Computed values

At the r²SCAN+rVV10 level, polar orthorhombic (Pca21) HfO2 with Zr on 75% of the cation sites, with the dopants filling adjacent cation planes in turn, normal to the polar phase's a axis (stress-free, Zr24Hf8O64 cell) shows an εr^S (static, mean) of 23.9, a low-frequency dielectric constant along [100], the long axis, at constant strain of 20.7, an ε22(0), electronic plus ionic, at fixed strain of 25.9 and a polar-axis (c) static dielectric constant, strain-clamped of 25.2.